Within r2SCAN with semicore states, an O atom (bonded to 2 In and 1 Ga at 1.89 to 2.16 Å) in low-density a-InGaZnO4 (ρ = 5.53 g/cm³) (non-defective cell, melt-quench realization 7) (remark: such values missed their lab check; a learned potential made the glass) is found to have a ¹⁷O C_Q of 5.55 MHz.